Calculated properties

Compound & Case & Theory & Remark & O 1s binding energy shift in the initial-state approximation, relative to the O mean in the pristine film [eV] & O 1s BE shift (initial state only, same atom, defective minus pristine) [eV] \\
\hline
amorphous In-Zn oxide (In:Zn = 5:1) & O atom (neighbours Zn at 1.88 Å (which has 4 O), In at 2.02 Å (5 O), In at 2.08 Å (6 O); 3.49 Å from the defect) at an O vacancy (charge +2; the missing O was bonded to 4 In; nearest metals In at 2.3 Å, In at 2.7 Å, In at 2.7 Å, In at 2.9 Å and In at 3.5 Å) & DFT-r2SCAN & not checked against measurements; a learned potential made the glass; includes a lasting rearrangement of the glass; without the cell's charged background, about 0.2 eV higher per unit of positive charge; with the core hole its sign may differ & -0.25 & -0.64 \\
In-Ga-Zn oxide (amorphous, 5:1:3 metal atomic ratio) & O atom (bonded to 4 In; 3.31 Å from the defect) at interstitial H (charge +1; as a hydroxyl; nearest metals In at 2.5 Å, In at 2.6 Å, Zn at 2.6 Å, In at 2.7 Å and Zn at 2.7 Å) & DFT-r2SCAN & not checked against measurements; a learned potential made the glass; without the cell's charged background, about 0.2 eV higher per unit of positive charge; with the core hole its sign may differ & 0.32 & 0.27 \\
a-In-Ga-O (cation ratio In:Ga = 1:5) & O atom (bonded to 1 In and 2 Ga; 3.61 Å from the defect) at an O vacancy (charge +2; the missing O was bonded to 1 In and 2 Ga; nearest metals Ga at 2.5 Å, In at 2.7 Å, In at 3.4 Å, Ga at 3.6 Å and Ga at 3.7 Å) & DFT-r2SCAN & not checked against measurements; a learned potential made the glass; includes a lasting rearrangement of the glass; without the cell's charged background, about 0.2 eV higher per unit of positive charge; with the core hole its sign may differ & 0.35 & 0.14 \\
amorphous InGaZnO4 of low density (5.53 g/cm³) & O atom (bonded to 1 In, 1 Ga and 2 Zn; 3.74 Å from the defect) at an O vacancy with one H 2.7 Å away (charge -1; as H on metal; the missing O was bonded to 1 Ga and 2 Zn; the metals nearest to the vacant site are Ga at 1.4 Å, Zn at 1.8 Å, Ga at 2.9 Å, Zn at 3.4 Å and Ga at 3.7 Å) & DFT-r2SCAN & not checked against measurements; a learned potential made the glass; metals trap two of the electrons, and in HSE06 such forms are almost never as stable as charge +1; without the cell's charged background, about 0.2 eV higher per unit of positive charge; with the core hole its sign may differ & -0.01 & -0.02 \\
a-In-Ga-O (cation ratio In:Ga = 1:2) & O atom (bonded to 2 In and 1 Ga; 3.29 Å from the defect) at an O vacancy (charge 0; the missing O was bonded to 2 In and 1 Ga; nearest metals Ga at 1.6 Å, In at 1.7 Å, In at 2.7 Å, In at 2.9 Å and Ga at 3.4 Å) & DFT-r2SCAN & not checked against measurements; a learned potential made the glass; with the core hole its sign may differ & 0.05 & 0.38 \\
In-Ga-Zn oxide (amorphous, 1:1:4 metal atomic ratio) & O atom (bonded to 1 Ga and 2 Zn; 3.65 Å from the defect) at an O vacancy holding two H (charge +2; as one H on metal and a hydroxyl; the missing O was bonded to 2 In and 2 Zn; nearest metals In at 1.9 Å, Zn at 2.1 Å, Zn at 2.2 Å, Ga at 3.1 Å and In at 3.2 Å) & DFT-r2SCAN & not checked against measurements; a learned potential made the glass; without the cell's charged background, about 0.2 eV higher per unit of positive charge; with the core hole its sign may differ & -0.51 & 0.16 \\
In$_2$O$_3$ in the amorphous state & O atom (bonded to 4 In; 3.36 Å from the defect) at an O vacancy holding one H (charge +1; as H on metal; the missing O was bonded to 4 In; nearest metals In at 2.3 Å, In at 2.4 Å, In at 2.5 Å, In at 2.5 Å and In at 3.0 Å) & DFT-r2SCAN & not checked against measurements; a learned potential made the glass; without the cell's charged background, about 0.2 eV higher per unit of positive charge; with the core hole its sign may differ & 0.10 & 0.17 \\
amorphous Ga-Zn oxide (Ga:Zn = 1:1) & O atom (bonded to 2 Ga and 1 Zn; 3.67 Å from the defect) at an O vacancy (charge +2; the missing O was bonded to 2 Ga and 1 Zn; nearest metals Zn at 2.0 Å, Ga at 2.2 Å, Ga at 2.9 Å, Zn at 3.3 Å and Ga at 3.5 Å) & DFT-r2SCAN & not checked against measurements; a learned potential made the glass; without the cell's charged background, about 0.2 eV higher per unit of positive charge; with the core hole its sign may differ & -0.62 & -0.15 \\
a-Ga-Zn-O (cation ratio Ga:Zn = 2:1) & O atom (bonded to 2 Ga and 1 Zn; 3.33 Å from the defect) at an O vacancy holding one H (charge -1; as H on metal; the missing O was bonded to 2 Ga and 1 Zn; nearest metals Ga at 1.4 Å, Zn at 1.8 Å, Ga at 2.2 Å, Ga at 3.1 Å and Ga at 3.2 Å) & DFT-r2SCAN & not checked against measurements; a learned potential made the glass; metals trap two of the electrons; without the cell's charged background, about 0.2 eV higher per unit of positive charge; with the core hole its sign may differ & -0.07 & -0.09 \\
amorphous In-Ga-Zn oxide (In:Ga:Zn = 2:1:3) & O atom (bonded to 1 In, 1 Ga and 1 Zn; to 2 In, 1 Ga and 1 Zn without the defect; 2.18 Å from the defect) at interstitial H (charge +1; as a hydroxyl; nearest metals In at 2.5 Å, In at 2.7 Å, In at 2.8 Å, Zn at 2.9 Å and Zn at 3.1 Å) & DFT-r2SCAN & not checked against measurements; a learned potential made the glass; without the cell's charged background, about 0.2 eV higher per unit of positive charge; with the core hole its sign may differ & 0.23 & -0.01 \\
a-Ga-Zn-O (cation ratio Ga:Zn = 1:5) & O atom (bonded to 1 Ga and 2 Zn; 3.57 Å from the defect) at interstitial H (charge -1; as H on metal; nearest metals Zn at 1.7 Å, Zn at 2.0 Å, Zn at 2.4 Å, Zn at 2.5 Å and Zn at 2.9 Å) & DFT-r2SCAN & not checked against measurements; a learned potential made the glass; usually not the lowest form at this charge; without the cell's charged background, about 0.2 eV higher per unit of positive charge; with the core hole its sign may differ & -0.27 & 0.11 \\
a-Ga-Zn-O (cation ratio Ga:Zn = 5:1) & O atom (bonded to 3 Ga; 3.01 Å from the defect) at interstitial H (charge +1; as a hydroxyl; nearest metals Ga at 2.4 Å, Ga at 2.4 Å, Ga at 2.4 Å, Ga at 2.5 Å and Ga at 2.9 Å) & DFT-r2SCAN & not checked against measurements; a learned potential made the glass; without the cell's charged background, about 0.2 eV higher per unit of positive charge; with the core hole its sign may differ & 0.44 & -0.03 \\